Calculated properties

r2SCAN predicts that RbCeRuH6 (F-43m) has an E(next same-spin CB) − E(lowest CB) of 0.00 eV, an energy distance to the bottom of the conduction band of opposite spin of 0.73 eV, a mh* of 38 m0, a mh* (DOS) of 26 m0, a valence-band effective DOS at 300 K of 3.4e+21 cm^-3 and a spacing between the uppermost valence band and the next one of like spin of 0.41 eV.
r2SCAN gives Ni3Pt7 (C2/m) a cell volume per atom of 14 Å³/atom.
r2SCAN+rVV10 predicts that dirubidium disulfide (P-62m) has an avg. Bader charge (Rb) of 0.80 e and an avg. Bader charge (S) of -0.80 e.
r2SCAN predicts that TiVMo14 (Cmmm) has an unsigned quadrupole coupling constant (QCC) of V of 0.545 MHz and a frequency of the uppermost V NQR line of 0.107 MHz.